| Crystal | System | Functional | Remark | Result |
|---|---|---|---|---|
| CF3CO adsorbed on the Ir (111) facet | - | rev-vdW-DF2 | this method missed its lab check | formation energy (against H2O(g), CH4(g), HF(g) and H2(g)) 3.64 eV |
| aqueous [MoO2F3(OH)]²⁻ | distorted octahedral, singlet | B3LYP-D4/C-PCM with no outer waters | - | highest harmonic wavenumber 3782 cm-1 |